Mn at the (10-13)[1-210] symmetric tilt grain boundary in hcp Ru, one solute atom per 0.67 nm²
functional: RPBE
remark: the same calculation in r2SCAN missed its lab check
ΔE_seg for the most stable segregation site, bulk Ru substitutional reference (negative = attractive): -0.24 eV